DFT results

1. Ga3NP2 in Imm2, orthorhombic, V_{Ga}⁰ center (next to 2 N and 2 P), 30-atom cell, from the pure elements: r2SCAN meta-GGA formation energy 4.02 eV